Calculations on the complex formed by a niobium dopant on a zirconium site and an interstitial fluorine atom in monoclinic zirconium(IV) oxide (charge -1, spin 1/2, about C1 symmetry, nucleus: Nb with 7 O at 1.97 to 2.39 Å, part of the defect and with the most spin) with DD-PBE0 on HSE06 geometries (remark: transition-metal guests' couplings missed their lab check; the orbital term is left out, and may be large) yield an anisotropic hyperfine constant b of ⁹³Nb (A∥ = a + 2b) of -98.1 MHz.
With HSE, we obtain for C on O's site next to Nb on Hf's site in monoclinic HfO2 (P21/c) (charge +2, spin 1/2, on the O site with 3 Hf at a mean 2.08 Å, about C1 symmetry, nucleus: Nb with 6 O at 1.99 to 2.19 Å and 1 C at 2.02 Å, part of the defect, 2.02 Å from the atom with the most spin) (remark: transition-metal guests' couplings missed their lab check; the orbital term is left out, and may be large) an anisotropic hyperfine constant b of ⁹³Nb (A∥ = a + 2b) of -13.8 MHz.